DFT results

compound; space group; case; theory; remark; result
monoclinic Cd4 Hg1 Te6 Zn1; Pm; under uniaxial strain of +2.25% in the [010] direction, other dimensions fixed; r²SCAN+D3(BJ); -; hole eff. mass (directional harmonic avg.) 0.185 m₀
rhombohedral Al1 In1 O3; R3c; at 15 GPa; DFT-PBE; -; hole eff. mass (directional harmonic avg.) 2.818 m₀
orthorhombic O4 Si1 Sn1; Cmmm; [001]–[010] shear strain: +6.75%; rev-vdW-DF2; -; "hole eff. mass (directional harmonic avg.) 1.535 m₀; strain energy 10.33 meV per atom; shearing stress 4.791 GPa"
monoclinic Ge1 Hf1 O8 Zr2; Cm; -; DFT-r2SCAN; doubtful; hole eff. mass (directional harmonic avg.) 6.053 m₀
triclinic Cd1 Nb1 O7 V1 Zn1; P1; (001)-plane biaxial strain: -3%; r²SCAN+rVV10; doubtful; hole eff. mass (directional harmonic avg.) 2.546 m₀
tetragonal Ge2 Si1 Sn1; I-42d; (001)-plane biaxial strain: -1.5%; DFT-r2SCAN; -; hole eff. mass (directional harmonic avg.) 0.103 m₀
monoclinic Cd3 Mg3 S8 Zn2; Pm; -; DFT-r2SCAN; -; hole eff. mass (directional harmonic avg.) 0.586 m₀
rhombohedral Ge1 Mg2 O6 Ti1; R3; (0001)-plane biaxial strain: -3%; DFT (LDA); doubtful: the differences between the cells may be largely numerical noise or rounding; hole eff. mass (directional harmonic avg.) 1.253 m₀